Formula & Case & Theory & Remark & Result \\
\hline
Al–Pb pair (neutral atoms, isolated) & zero of energy at infinitely separated atoms, lowest electronic state obtained & scalar-relativistic MP2 & not checked against measurements; lacks spin-orbit coupling, which matters here & pair potential V(r) at r = 1 Å 136.1 eV; pair potential V(r) at r = 1.1 Å 87.65 eV; pair potential V(r) at r = 1.2 Å 57.52 eV; pair potential V(r) at r = 1.3 Å 38.28 eV; pair potential V(r) at r = 1.4 Å 25.63 eV; pair potential V(r) at r = 1.5 Å 17.12 eV \\
gas-phase reaction [CuBr]2 → 2 CuBr & - & a collision-limit estimate on r2SCAN-D4//PBE0-D3(BJ) & not checked against measurements & upper bound on log10(k∞/s⁻¹) at 200 °C -9.1; upper bound on log10(k∞/s⁻¹) at 300 °C -4.6; upper bound on log10(k∞/s⁻¹) at 400 °C -1.4 \\
single Zn-for-Cu substitution 1.0 Å under the terminating Al plane of θ-CuAl₂(001) & - & BEEF-vdW on rescaled rev-vdW-DF2 geometries & the same calculation in rev-vdW-DF2 missed its lab check on pure metals & substitution energy E_sub (Zn on the Cu site, elemental solid reference states) 0.50 eV; solute segregation energy (zero at the corresponding site 3.5 Å deep, negative where this site is more stable) -0.16 eV \\
the aqueous reaction HOOCCOOH + Sn(OH)3(OIn(OH)2(H2O)) → In(OH)2(OC(O)(C(O)(OH)))(H2O) + Sn(OH)4 & undissociated molecules at 1 mol/L in pure water, no explicit solvent & ωB97M-V/SMD//B3LYP-D4 & checked against only a few measurements & free energy of reaction ΔGr (T = 25 °C) -42.1 kJ/mol; reaction electronic energy -29.0 kJ/mol \\
amorphous SiO₂ surface model (OH coverage = 4.1 nm⁻²) & band of the antisymmetric Si-O stretch of O bonded to two Si (one mode per cell) at the reacting site after the step O-H* + SiHCl3 → O-SiHCl2* + HCl, simulation cell of 1.5 nm² & rev-vdW-DF2 & one small patch, and a learned potential made the glass; the product may have lower forms & d_avg of the bonds involved in the stretching mode 1.626 angstrom \\
the reaction HCN* → CN* + H* on Al/Ni-terminated NiAl(110) & - & rev-vdW-DF2 & - & d(C–H) at the transition state for the bond being cleaved 1.45 angstrom; abs(ν_imag) at the TS, rigid slab 716 1/cm; net Bader charge of the adsorbate at the transition state -1.49 e; ΔZPE‡ (forward) -0.14 eV \\
intermediate of the gas-phase ligand exchange Ir(acac)(CO)2 + SiH2I2 → IrI(CO)2 + SiH2IOC(CH3)(CHC(CH3)(O)) & singlet, with both the old and the new bonds; acac: acetylacetonate & ωB97X-D3(BJ) & - & relative entropy at 298 K and 1 bar (vs. separated reactants) -165.7 J/(mol K); Hirshfeld charge of the first reactant fragment 0.07 e \\
gaseous AsH2(OEt) & name: ethoxyarsine & PBE0-D3(BJ)//ωB97X-D3(BJ) & not checked against measurements; the ion is at best metastable & EA (adiabatic) -0.27 eV; vertical electron detachment energy of the anion 0.85 eV \\
CoCp adsorbed on Co/Si-terminated CoSi(100) precovered with 13.7 Si per nm² & A = 1.17 nm² & optB88-vdW//rev-vdW-DF2 & the same calculation in rev-vdW-DF2 missed its lab check on clean surfaces & formation energy (reference species: Co(s), CH₄(g), H₂(g)) 4.56 eV; adsorption energy penalty vs. the clean surface (positive = weaker binding) 0.27 eV \\
Si(111) whose top-layer Si atoms each carry one H & etch step (*Si)3SiF + HCl(g) → (*Si)2SiClF + *SiH (HCl breaking the Si-Si back bond), cell area 1.15 nm² & r2SCAN+rVV10 & - & equilibrium length of the newly formed Si-Cl bond in the optimized product structure 2.08 angstrom; equilibrium length of the newly formed Si-H bond in the optimized product structure 1.50 angstrom \\
CCCHCHCC(ads) → CCCHCCC(ads) + H(ads) on the Mo(321) surface & - & r2SCAN+rVV10//rev-vdW-DF2 & the same calculation in rev-vdW-DF2 missed its lab check & Ea from the adsorbed reactant 1.02 eV \\
a-GaZnO (Ga:Zn = 1:1) & O atom (bonded to 2 Ga and 1 Zn at 1.86 to 1.92 Å), defect-free quenched configuration #2 & r²SCAN & such values missed their lab check; a learned potential made the glass & ¹⁷O quadrupole coupling constant (C_Q) 5.23 MHz; electric field gradient asymmetry parameter 0.84 \\
gas-phase reaction Sr(C5Me5)2 → Sr(C5Me5) + C5Me5 & - & a collision-limit estimate on ωB97M(2)//PBE0-D3(BJ) & not checked against measurements & upper bound on log10(k∞/s⁻¹) at 200 °C -15.8; upper bound on log10(k∞/s⁻¹) at 300 °C -9.5; upper bound on log10(k∞/s⁻¹) at 400 °C -5.1 \\
polar orthorhombic (Pca21) HfO₂ with Be on 6.25% of the cation sites and compensating vacancies on 3.12% of the O sites & unstressed, one Hf₃₀Be₂O₆₂ special quasi-random structure, single-domain, long axis labelled 1, positive 3 along the polarization relative to the fluorite parent phase & DFT-LDA & not checked against measurements & d33 piezoelectric coefficient -2.0 pm/V; d31 piezoelectric coefficient -1.3 pm/V; d32 piezoelectric coefficient -1.7 pm/V; d15 piezoelectric coefficient 0.8 pm/V; d24 piezoelectric coefficient 10.3 pm/V; effective d33,f of a film clamped by its substrate, along c -3.05 pm/V \\
amorphous 2:1:1 indium-gallium-zinc oxide & In atom (bonded to 6 O; 3.80 Å from the defect) at an O vacancy (charge +2; the missing O was bonded to 2 In and 1 Ga; nearest metals In at 2.2 Å, Ga at 2.9 Å, Zn at 3.2 Å, In at 3.4 Å and Ga at 3.8 Å) & r²SCAN & not checked against measurements; a learned potential made the glass; without the cell's charged background, about 0.2 eV higher per unit of positive charge; with the core hole its sign may differ & initial-state In 1s core-level shift (CLS) from the mean In binding energy in the defect-free film 0.29 eV; In 1s binding energy shift in the initial-state approximation, relative to the same atom without the defect 0.10 eV \\
clean rutile TiO₂(110) surface & Cl atom (in Cl3Hf; bonded to Hf, and to Ti of the surface; one of 2 alike) of the adsorbed product of the step HfCl4 → HfCl3* + Cl*, surface concentration Γ = 0.87 nm⁻² & PBEsol ΔSCF on r2SCAN+rVV10 geometries & its lab check passed, but had no case like this; the product may have lower forms & Cl 2p3/2 core-level binding energy (CLBE, from the surface's pre-adsorption vacuum level, aligned to one measured peak) 204.32 eV \\